Q: What does DFT (PBEsol) give for tetragonal Ta2RuCu (I4/mmm)?
A: The ρ × λ (directional average) is 8.075 10⁻¹⁶ Ω m², the basal-plane ρλ is 8.108 10⁻¹⁶ Ω m², the ρλ along the c-axis is 8.011 10⁻¹⁶ Ω m² and the Poisson's ratio (Hill) is 0.381.